Simulation summary

With HSE06 on r2SCAN geometries, we obtain for crystalline ZnSe (F-43m) containing 6.25 Ga_Zn impurities per hundred Zn sites (1.4×10²¹ cm⁻³) (non-SOC calculation, ordered array of neutral impurities, host at its undoped r2SCAN lattice constants) (remark: not checked against measurements; unreliable, as the coarse k-mesh may polarize the carriers falsely; its carriers are neither clearly free nor bound) a magnetic moment per dopant atom of 1 μB, a site-projected magnetic moment of Ga of 0.28 μB and a local magnetic moment on the neighbors of Ga of 0.34 μB.
Calculations on 3C-SiC (F-43m) with Zn on 6.25% of the Si sites (3.0×10²¹ cm⁻³) (periodic array of neutral dopants, at the undoped r2SCAN lattice, no spin-orbit coupling) with HSE06 on r2SCAN geometries (remark: not checked against measurements; unreliable, as the coarse k-mesh may polarize the carriers falsely; its carriers are neither clearly free nor bound) yield a magnetic moment per dopant atom of 2 μB, a site-projected magnetic moment of Zn of 0.17 μB and a local magnetic moment on the neighbors of Zn of 0.72 μB.
With LAK on r2SCAN geometries, we obtain for Zr-substituted GaAs (F-43m, 1.56% Zr occupancy on the Ga site, 3.4×10²⁰ cm⁻³) (non-SOC calculation, ordered array of neutral impurities, host at its undoped r2SCAN lattice constants) (remark: not checked against measurements) a magnetic moment per dopant atom of 1 μB, a site-projected magnetic moment of Zr of 0.55 μB and a local magnetic moment on the neighbors of Zr of -0.06 μB.
Calculations on tin-doped InAlP2 (P-4m2) containing 3.4×10²⁰ cm⁻³ of substitutional Sn_Al (3.12% of that sublattice) (ordered alloy, neutral dopants in a periodic supercell, undoped r2SCAN lattice parameters, without SOC) with TASK on r2SCAN geometries (remark: not checked against measurements) yield a magnetic moment per dopant atom of 0.98 μB, a site-projected magnetic moment of Sn of 0.17 μB and a local magnetic moment on the neighbors of Sn of 0.36 μB.
With DFT (r2SCAN), we obtain for crystalline BAs (F-43m) containing 6.25 O_As impurities per hundred As sites (2.3×10²¹ cm⁻³) (periodically repeated neutral impurities of C2v symmetry, r2SCAN lattice of the pure host, spin-orbit coupling not included) (remark: not checked against measurements) a magnetic moment per dopant atom of 1 μB, a site-projected magnetic moment of O of 0.03 μB and a local magnetic moment on the neighbors of O of 0.40 μB.